* orthorhombic LaLuO3, substitutional vanadium impurity at the lutetium site: HSE06 E(+2/+1) - E_VBM 1.56 eV, E_CBM - E(+2/+1) 4.80 eV, E(+1/0) - E_VBM 2.46 eV, E_CBM - E(+1/0) 3.90 eV, E(0/-1) - E_VBM 3.85 eV, E_CBM - E(0/-1) 2.51 eV